Calculated properties

At the r²SCAN+rVV10 level, one S atom on free-standing monolayer h-BN, Stone–Wales defected (relaxed defect not equivalent on both faces, the upper face chosen by convention) (remark: bonds of the sheet break open; new bonds form within the sheet; leaves out a step that changes one of the sheet's bonds; the atom heals the defect; only between two bound sites, not for getting free) shows a zero-point correction to the barrier to pass through the sheet from where it lands (from above) of 0.02 eV.